monoclinic-phase (001) HfO2 on top of a-SiO2, O vacancy (charge +1; spin moment 1 μB; 5.9 Å into the monoclinic HfO2 from the interface; nearest its centre are Hf at 2.1 Å, Hf at 2.2 Å and Hf at 2.2 Å) in a stack; PBEsol on HSE06 geometries (remark: atoms' shifts narrowly missed their lab check; one small model of the interface); initial-state shift in the 4f binding energy of one hafnium atom caused by the defect centered 2.1 Å away 0.27 eV; defect-induced initial-state Hf 4f binding-energy shift for one atom 2.2 Å from the defect center (lower-valued of 2 site types at that distance) 0.17 eV; defect-induced Hf 4f core-level binding energy shift (initial-state approximation, single atom at 2.2 Å from the defect centre, higher-valued of 2 groups there) 0.33 eV; initial-state shift in the 1s binding energy of one oxygen atom caused by the defect centered 2.3 Å away 0.53 eV; initial-state shift in the 1s binding energy of one oxygen atom caused by the defect centered 2.6 Å away 0.37 eV; defect-induced initial-state O 1s binding-energy shift for one atom 2.7 Å from the defect center (lower-valued of 2 site types at that distance) 0.27 eV
HfO2 on Ge(001), Ge dangling bond (backed by two Ge and one O) with added F (charge 0; 0.2 Å into the amorphous HfO2 from the interface; nearest its centre are F at 0.9 Å, Ge at 0.9 Å and O at 2.1 Å) in a stack; PBEsol on HSE06 geometries (remark: atoms' shifts narrowly missed their lab check; one small model of the interface); initial-state shift in the 4f binding energy of one hafnium atom caused by the defect centered 4.3 Å away -0.12 eV; initial-state shift in the 1s binding energy of one oxygen atom caused by the defect centered 4.4 Å away -0.03 eV; change in Ge 2p binding energy on introducing the defect (initial-state model, 2-atom average at 4.5 Å from the defect centre) 0.04 eV; initial-state shift in the 4f binding energy of one hafnium atom caused by the defect centered 4.5 Å away 0.00 eV
amorphous HfO2 on amorphous InGa3Zn2O8, O vacancy with added 2 F (charge +2; 1.5 Å into the amorphous HfO2 from the interface; nearest its centre are F at 0.9 Å, F at 1.8 Å and Hf at 1.9 Å) in a stack; PBEsol on HSE06 geometries (remark: atoms' shifts narrowly missed their lab check; one small model of the interface; includes a wider rearrangement of the stack); initial-state shift in the 4f binding energy of one hafnium atom caused by the defect centered 1.9 Å away 0.27 eV; initial-state shift in the 2p binding energy of one zinc atom caused by the defect centered 2.0 Å away -0.11 eV; initial-state shift in the 1s binding energy of one oxygen atom caused by the defect centered 2.2 Å away 0.11 eV; initial-state shift in the 4f binding energy of one hafnium atom caused by the defect centered 2.3 Å away 0.32 eV; initial-state shift in the 1s binding energy of one oxygen atom caused by the defect centered 2.5 Å away 0.24 eV; change in O 1s binding energy on introducing the defect (initial-state model, 2-atom average at 2.6 Å from the defect centre) 0.49 eV